First-principles data

- bare W(110) versus amorphous Si3N4 with 4.3 NH2 and 4.3 NH per nm², initial uptake of SiH3(NSi2H6) after the inhibitor (dimethylamino)trimethylsilane (100 Pa; a full layer wherever it stays), precursor partial pressure 10 Pa: transition-state theory on rev-vdW-DF2//r2SCAN+rVV10 (no better than guessing on published processes) (remark: this method missed its lab check on sticking probabilities; first steps on ideal surfaces, not a film's selectivity; one patch of a glass that a learned potential made; the slab has a lower form; this approach missed its lab check on selectivity; uptake on Si3N4 may be too low; uptake on W(110) may be too high) log10 of the uptake rate on W(110) over that on Si3N4 (150 °C) 9.9, log10 of the uptake rate on W(110) over that on Si3N4 (250 °C) 9.0, log10 of the uptake rate on W(110) over that on Si3N4 (350 °C) 8.4